Computed values

Formula	System	Method	Remark	Result
SiGe (F-43m) with Be on 1.56% of the Ge sites (3.7×10²⁰ cm⁻³)	ordered alloy, periodic array of neutral dopants, at the undoped r2SCAN lattice	DFT (r2SCAN)	not checked against measurements	average linear lattice strain if the cell were allowed to relax -0.121 %; solute lattice expansion coefficient (linear strain per solute number density) -3.30 Å³; computed change in Eg due only to the lattice strain from the dopants -0.006 eV
P6₃mc phase of ZnO with 1.39% of its oxygen atoms replaced by sulfur (5.9×10²⁰ cm⁻³)	neutral dopants on a regular lattice, r2SCAN cell of the dopant-free crystal	DFT (r2SCAN)	not checked against measurements	average linear lattice strain if the cell were allowed to relax 0.228 %; eigenstrain along the c axis 0.269 %; relative linear expansion perpendicular to c expected on cell optimization 0.207 %; solute lattice expansion coefficient (linear strain per solute number density) 3.87 Å³; computed change in Eg due only to the lattice strain from the dopants -0.011 eV
cubic ZnS (F-43m) containing 1.6×10²¹ cm⁻³ substitutional In on Zn sites (6.25% site fraction)	neutral dopants on a regular lattice, r2SCAN cell of the dopant-free crystal	DFT (r2SCAN)	not checked against measurements	average linear lattice strain if the cell were allowed to relax 0.975 %; solute lattice expansion coefficient (linear strain per solute number density) 6.11 Å³; computed change in Eg due only to the lattice strain from the dopants -0.135 eV
2H polytype of WSe₂ (P63/mmc) with sulfur replacing 6.25% of the selenium (2.0×10²¹ dopant atoms per cm³)	layered bulk, ordered array of neutral dopants, undoped r2SCAN+rVV10 cell	r2SCAN+rVV10	not checked against measurements	average linear lattice strain if the cell were allowed to relax -0.241 %; eigenstrain along the c axis -0.191 %; relative linear expansion perpendicular to c expected on cell optimization -0.266 %; solute lattice expansion coefficient (linear strain per solute number density) -1.19 Å³; computed change in Eg due only to the lattice strain from the dopants -0.007 eV
2H-MoTe2 (P63/mmc) with O on 6.25% of the Te sites (1.6×10²¹ cm⁻³)	bulk layered crystal, periodic array of neutral dopants, at the undoped r2SCAN+rVV10 lattice	r2SCAN+rVV10	not checked against measurements	average linear lattice strain if the cell were allowed to relax -0.796 %; eigenstrain along the c axis 0.685 %; relative linear expansion perpendicular to c expected on cell optimization -1.537 %; solute lattice expansion coefficient (linear strain per solute number density) -4.91 Å³; computed change in Eg due only to the lattice strain from the dopants 0.076 eV
ZnO (P63mc) with Pb on 1.39% of the Zn sites (5.9×10²⁰ cm⁻³)	periodic array of neutral dopants, at the undoped r2SCAN lattice	DFT (r2SCAN)	not checked against measurements	average linear lattice strain if the cell were allowed to relax 0.261 %; eigenstrain along the c axis 0.355 %; relative linear expansion perpendicular to c expected on cell optimization 0.214 %; solute lattice expansion coefficient (linear strain per solute number density) 4.44 Å³; computed change in Eg due only to the lattice strain from the dopants -0.013 eV
BAs:Sn (F-43m, [Sn] = 1.1×10²¹ cm⁻³, 3.12% of the B sublattice)	neutral dopants on a regular lattice, r2SCAN cell of the dopant-free crystal	DFT (r2SCAN)	not checked against measurements	average linear lattice strain if the cell were allowed to relax 0.929 %; solute lattice expansion coefficient (linear strain per solute number density) 8.14 Å³; computed change in Eg due only to the lattice strain from the dopants 0.029 eV
cubic SrTiO3 (Pm-3m) with Y on 3.7% of the Sr sites (6.2×10²⁰ cm⁻³)	periodic array of neutral dopants, at the undoped r2SCAN lattice	DFT (r2SCAN)	not checked against measurements; forms that distort the whole host were lower	average linear lattice strain if the cell were allowed to relax -0.051 %; solute lattice expansion coefficient (linear strain per solute number density) -0.82 Å³; computed change in Eg due only to the lattice strain from the dopants 0.003 eV